DFT results

formula; space group; functional; remark; bulk elastic modulus [GPa]
CsNa2Sb; No. 225; AM05; -; 18
NbRuPtAl; No. 119; SevenNet-l3i5 (machine-learned potential); -; 209
Ti4Ag; No. 139; EAM (force field); -; 98
Ti3Zn2Al; Cmmm; MACE-MPA-0 (machine-learned potential); -; 122
Zr3Pt4Sb4; No. 121; PET-OMAD-S (machine-learned potential); -; 112
InBiTe2; No. 160; DFT-PBEsol; -; 31
MgPt2Ga; No. 139; PET-OMat-S (machine-learned potential); -; 149
Sc3TaO; No. 221; MACE-MPA-0 (machine-learned potential); -; 94
CrPt2; No. 71; PET-OMat-S (machine-learned potential); not the ground state; 166
Ti5Ru3; P4/mmm; MACE-MPA-0 (machine-learned potential); -; 189
LiHfRhPb; No. 216; DFT-PBEsol; -; 130
SrN3Cl; P21/m; DFT-PBEsol; -; 46
PbZn5S4Te2; Cm; DFT-PBEsol; -; 49
Nb3TiC2Sn2; No. 156; PET-OMAD-S (machine-learned potential); -; 149
La3InS6; No. 146; DFT-PBEsol; -; 60
Al2TeSSe; No. 9; SevenNet-l3i5 (machine-learned potential); -; 21